Computed values

Calculations on Si on Al's site near the interface of amorphous Al2O3 on amorphous SiO2 (1.0 Å into the amorphous Al2O3 from interface 2, at a site bonded to 4 O) with r2SCAN (remark: one site in one model; shallow levels aren't counted) yield a stable charge state across the a-Al2O3 band gap of 1 e.